| crystal | symmetry | case | functional | remark | result |
|---|---|---|---|---|---|
| *HCN → *CH + *N on t-WSi2(112) (tetragonal phase, Si-terminated) | - | - | rev-vdW-DF2 | this method missed its lab check; the surface itself rearranges | activation barrier from the adsorbed reactant 0.95 eV; energy of the transition state relative to the gas-phase reactant -0.65 eV |
| isolated neutral Fe–In diatomic system | - | lowest electronic state found, spin-unrestricted | scalar-relativistic r²SCAN | - | expectation value of S² (0.7 Å apart) 0.77; expectation value of S² (0.8 Å apart) 0.82; expectation value of S² (0.9 Å apart) 2.00; expectation value of S² (1 Å apart) 8.76; expectation value of S² (1.1 Å apart) 8.76; expectation value of S² (1.2 Å apart) 1.51 |
| single-layer SnS with the SnS structure | - | at -2% strain along the zigzag axis with the other axis held, relaxed from a polar start | HSE06 on r²SCAN+rVV10 geometries | not checked against measurements | calculated band gap 2.06 eV |
| 4H-SiC | - | Ni(i) center, 4H polytype, charge +1, spin 1/2, about Cs symmetry, nucleus: C with 4 Si at 1.88 to 1.89 Å, 4.74 Å from the atom with the most spin, mean of 2 alike | r²SCAN on HSE06 geometries | - | net spin on the atom (in its Voronoi cell) 0.026 electrons |
| sublimation 1/2 Ru2(C5H4Me)2(CO)4(s) → RuC8H7O2(g) | - | molecular crystal, space group P21/c, 2 formula units per primitive cell | rev-vdW-DF2 | this method missed its lab check on differences between like compounds; this functional's sublimation energies depend on the pseudopotentials | static sublimation energy (no vibrations) 197.6 kJ/mol; sublimation enthalpy at 298 K (estimated as the static energy minus 2RT) 192.6 kJ/mol |
| one Cd atom on free-standing graphene with a divacancy | - | - | r²SCAN+rVV10 | not checked against measurements; a trap on the path costs more to leave | barrier to pass through the sheet from where it lands 0.90 eV |
| reaction Pd(O2CH)2⁺(g) → Pd(O2CH)⁺(g) + O2CH(g) | - | - | ωB97M-V//ωB97X-D3(BJ) | not checked against measurements | dissociation energy at 0 K 2.24 eV |
| electron-impact cracking of NbOF3 gas to NbOF2⁺ + F + 2e⁻ | - | - | B2GP-PLYP-D3(BJ)//ωB97X-D3(BJ) | not checked against measurements | thermochemical threshold energy at 0 K 14.96 eV |
| first transition state in the aqueous cleavage of the Si-Si bond of SiH(OH)-SiH2 in the ring SiH(OH)(SiH2)3 (a cluster model of amorphous silicon) by HF | - | 3 further explicit waters, etchant at 1 mol/L, associative path; at this point: Si-F forms and H transfer | ωB97M-V/SMD//B3LYP-D4 | - | Si-Si Wiberg bond order (bond to the leaving group) 0.87; intrinsic atomic orbital charge on the central Si 0.79 e; intrinsic atomic orbital charge on the leaving Si 0.09 e; Si-F Wiberg bond order (forming bond) 0.17 |
| amorphous InGaZnO4 of low density (5.24 g/cm³) | - | Ga atom (bonded to 4 O at 1.80 to 1.89 Å) (the higher in coupling of 2 such), defect-free, quenched sample 2 | LAK on r²SCAN geometries | such values missed their lab check; a learned potential made the glass | quadrupole coupling C_Q of ⁷¹Ga 28.1 MHz |
| wurtzite AlN with Ca on 16.7% of the cation sites and Hf on 16.7% of the cation sites | - | (0001) film at -1% biaxial strain, one quasi-random Al32Ca8Hf8N48 cell, single domain | DFT-LDA | not checked against measurements | elastic constant C11 277 GPa; elastic constant C12 142 GPa; elastic constant C13 126 GPa; elastic constant C33 233 GPa; elastic constant C44 74 GPa |
| the reaction MoF6* + Si* → MoF5* + SiF* on Mo(110) precovered with 10.7 Si per nm² | - | 1.12 nm² cell | harmonic transition-state theory on optB88-vdW//rev-vdW-DF2 | the same calculation in rev-vdW-DF2 missed its lab check on clean surfaces' barriers; the surface itself rearranges; an adsorbed state may be short-lived; only an estimate, as no saddle converged; may be too fast, as any rise to the separated fragments isn't counted; further bonds break past the saddle | log10 of the forward rate constant in s⁻¹ (200 °C, per site at unit coverages) 6.8; log10 of the forward rate constant in s⁻¹ (300 °C, per site at unit coverages) 7.8; log10 of the forward rate constant in s⁻¹ (400 °C, per site at unit coverages) 8.5 |
| hexagonal GaN | - | Sb(Ga) center, charge +2, no free-carrier scattering, averaged over directions | HSE06 (partly with r²SCAN force constants) + T-matrix and Boltzmann transport | the same calculation in r2SCAN missed its lab check on dopants that give free carriers; the defect's scattering is probably a little low | threshold defect concentration (lowering the lattice thermal conductivity at 300 K by 10%) 1.5e+19 cm⁻³; threshold defect concentration (lowering the lattice thermal conductivity at 300 K by 50%) 2.2e+20 cm⁻³ |
| self-trapped holes (a peroxide at charge +2) in amorphous Ga-Zn oxide (Ga:Zn = 1:1) | - | on atoms within a few Å of an O site at the top of the valence band, originally bonded to Zn at 1.90 Å, Zn at 1.91 Å, Zn at 1.93 Å | DFT (r2SCAN) | a learned potential made the glass; not checked against measurements, and a related check on crystals missed; a single hole may be bound too weakly; one site in one model; the holes would rather be in the valence band | transition level below conduction band (+2/+1) 1.99 eV; transition level below conduction band (+1/0) 1.91 eV; transition level above valence band (+2/+1) -0.23 eV; transition level above valence band (+1/0) -0.15 eV |
| dissociation of adsorbed CH into C* and H* on Rh(111) | - | - | harmonic transition-state theory on RPBE//rev-vdW-DF2 | - | log10 of the forward rate constant in s⁻¹ (200 °C) 2.7; log10 of the forward rate constant in s⁻¹ (300 °C) 4.5; log10 of the forward rate constant in s⁻¹ (400 °C) 5.9; log10 of the backward rate constant in s⁻¹ (300 °C, per site at unit coverages) 7.0 |
| Si2N2O | - | O recoil, sinoite structure, axes c < b < a, bonded to 2 Si, 200-atom cell at 0 K, kicked about 3° off the line of one of its bonds, away from that neighbour, 29° from pointing at a bonded neighbour, 99° from the c axis, on a line that passes 0.5 Å from the N atom 2.7 Å ahead, one trajectory after a recoil of 20.6 eV | r²SCAN molecular dynamics | - | kinetic energy of the struck atom (at 28.94 fs) 2.45 eV; kinetic energy of the struck atom (at 41.24 fs) 0.97 eV; kinetic energy of the struck atom (at 62.98 fs) 0.27 eV; kinetic energy of the struck atom (at 94.5 fs) 0.41 eV; kinetic energy of the struck atom (at 140.48 fs) 0.29 eV; kinetic energy of the struck atom (at 210.88 fs) 0.03 eV |
| AlN(0001) with 3/4 ML NH2 and 1/4 ML NH3 on the top-layer Al atoms | - | reaction N-H* + Ru(EtCp)2 → N-Ru(EtCp)* + EtCpH (Ru(EtCp)2 = bis(ethylcyclopentadienyl)ruthenium), 1.00 nm² cell, gas at 10 Pa | transition-state theory on rev-vdW-DF2//r²SCAN+rVV10 | this method missed its lab check on sticking probabilities; a lower path may exist; the polar slab has an unscreened field | log10 of the reverse rate constant in s⁻¹ (250 °C) 12.5; log10 of the reaction probability per collision (250 °C) -30.8 |
| HCN adsorbate on TaSi2(10-12), Si-terminated | - | - | detailed balance with unit sticking on optB88-vdW//rev-vdW-DF2 | the same calculation in rev-vdW-DF2 missed its lab check on binding energies | log10 of the desorption rate constant in s⁻¹ (200 °C) -3.5; log10 of the desorption rate constant in s⁻¹ (300 °C) 0.2; log10 of the desorption rate constant in s⁻¹ (400 °C) 2.7 |
| Si(100)-(2×1):H with one H on each dimer atom | - | etch step (*O)(*Si)(*SiH)SiF + HF(g) → (*O)(*SiH)SiF2 + *SiH (HF breaking the Si-Si back bond; O inserted in one of its back bonds), 1.18 nm² cell | ωB97M-V//r²SCAN+rVV10 with a CCSD(T) cluster correction | r2SCAN+rVV10 missed its lab check on barriers | activation barrier (from the adsorbed state) 1.93 eV; transition-state energy (relative to the separated reactants) 1.55 eV; reverse barrier 3.09 eV |
| bare Ru(0001) slab | - | C atom (bonded to 2 H, O and C) of intact adsorbed BuOH, coverage 0.99 per nm² | PBEsol ΔSCF on r²SCAN+rVV10 geometries | not checked against measurements | core-level C 1s binding-energy shift (relative to C bonded to 2 H, O and C in gaseous BuOH, after adding the adsorbate-free surface's work function) -0.68 eV |
| aqueous C2H5NO2 | - | singlet, protonated at O on N and amide N; ligand, in any protonation state: acetohydroxamate | B3LYP-D4/C-PCM with no outer waters | - | O-H bond length of the most positive H 0.982 Å; zero-point energy 201.1 kJ/mol |
| amorphous SiO2 with 4.1 OH per nm² | - | reaction aniline → NHPh* + H* (by N-H scission, opening one of the surface's Si-O bonds), 1.45 nm² cell, gas at 10 Pa | transition-state theory on r²SCAN+rVV10 | this method missed its lab check on sticking probabilities; one patch of a glass that a learned potential made; the product can fall back, so it assumes a further step that takes 1 s; the slab has a lower form; with estimated vibrations | log10 of the net rate per site in s⁻¹, ignoring competing reactions (150 °C) -10.7; log10 of the net rate per site in s⁻¹, ignoring competing reactions (250 °C) -10.5; log10 of the net rate per site in s⁻¹, ignoring competing reactions (350 °C) -11.1; log10 of the net rate per site in s⁻¹, ignoring competing reactions (450 °C) -11.6 |
| interstitial N at the coincidence interface of tetragonal MoSi2(110) with Ti(0001) | - | one solute atom per 0.71 nm², matched at 4:9 surface cells, rotated by 0.1°, Ti strained by 2.8% and 2.5% | DFT (PBEsol) | not checked against measurements; an idealized interface, with no sites tried inside the Ti | segregation energy from an interstitial site in bulk MoSi2 (negative if bound) (most stable site) -5.47 eV |
| Ni(C3H10N2)(H2O)4²⁺ (aq) | - | octahedral, triplet, ligand bound by 2 amine N; ligand, in any protonation state: 1,3-diaminopropane | ωB97M-V/SMD//B3LYP-D4 with no outer waters | - | intrinsic atomic orbital charge on Ni 1.35 e; intrinsic atomic orbital charge on the 1,3-diaminopropane ligand 0.3 e; mean intrinsic atomic orbital charge per water ligand 0.09 e; intrinsic atomic orbital charge on the most positive H 0.432 e; spin population on Ni 1.74 |
| Ge-terminated Si(001)-(2×1), clean apart from the reaction site, with Ge as the top atomic layer | - | reaction SiCl3* → SiCl2* + Cl* (decomposition of an adsorbed fragment; the group's Cl moves to a surface Ge atom that is two bonds from its site, and its Si atom bonds to a surface Ge atom that is two bonds from its site) at the two atoms of one dimer (Ge-SiCl3 and Ge-Cl), 2.36 nm² cell | r²SCAN+rVV10 | - | Cl-Ge distance at the transition state (a bond that the reaction forms) 2.24 Å; Si-Ge distance at the transition state (a bond that the reaction forms) 3.79 Å; Si-Cl distance at the transition state (a bond that the reaction breaks) 3.72 Å; lower bound on the transition state's imaginary frequency 110 cm-1 |
| the gas-phase dissociative electron attachment e⁻ + SiOBr → SiBr + O⁻ | - | - | PBE0-D3(BJ)//ωB97X-D3(BJ) | not checked against measurements | thermochemical threshold energy at 0 K 4.12 eV |
| zinc-blende-type GaN alloyed with Sr and Zr at cation fractions of 8.33% and 8.33%, respectively | - | stress-free, one quasi-random Ga40Sr4Zr4N48 cell | DFT-LDA | not checked against measurements | lattice constant a 4.571 Å |
| YCo2Si2 | I4/mmm, #139 | - | hybrid DFT (HSE06) | not checked against measurements | Fermi surface area summed over both spins 19.0 Å⁻²; mean Fermi velocity 7.82 ×10⁵ m/s; density of states at the Fermi level 0.224 states/(eV atom) |
| zincite (ZnO) | - | Ni(Zn) center, in its lowest form at each charge | hybrid DFT (HSE06) | not checked against measurements | relaxation volume (charge +1, Fermi level at the valence band top) 0.2 Å³; relaxation volume (charge +1, Fermi level at the conduction band bottom) 2.8 Å³; slope of the formation energy with tensile biaxial strain in the (001) plane (charge +1, Fermi level at the valence band top) -16 meV/%; slope of the formation energy with tensile strain under uniaxial stress along [100] (charge +1, Fermi level at the valence band top) -4 meV/% |
| CoSi2 | Fm-3m, #225 | Ni(i) center | optB86b-vdW on r²SCAN geometries | not checked against measurements; it pushes an atom of Co off its site | solution energy (against bulk Ni) -0.68 eV |
| amorphous HfO2 surface with an OH density of 6.7 nm⁻² | - | reaction O-H* + Ru(EtCp)2 → O-Ru(EtCp)* + EtCpH (Ru(EtCp)2 = bis(ethylcyclopentadienyl)ruthenium) at a full inhibitor layer of trimethoxy(propyl)silane (bound by Si(nPr)(OMe)3 + H* → SiC5H13O2* + CH4O; 2.5 per nm²), 1.19 nm² cell, gas at 10 Pa | transition-state theory on rev-vdW-DF2//r²SCAN+rVV10 | not checked against measurements; from a constrained structure, not a true saddle; one patch of a glass that a learned potential made; with estimated vibrations | Arrhenius activation energy of the reaction from the adsorbed state (250 °C) 4.59 eV; log10 of the rate constant of the reaction from the adsorbed state in s⁻¹ (250 °C) -31.8; log10 of the reaction probability per collision (250 °C) -45.0 |
| reaction Mo((CH3)3CN)2(N(CH3)2)2* → Mo(CH3C(CH2)(CH3)N)((CH3)3CN)(N(CH3)2)2* + H* on Mo/N-terminated β-Mo2N(001) | - | - | RPBE//rev-vdW-DF2 | the program warned about an electronic state | activation barrier from the adsorbed reactant 0.96 eV; energy of the transition state relative to the gas-phase reactant 0.10 eV |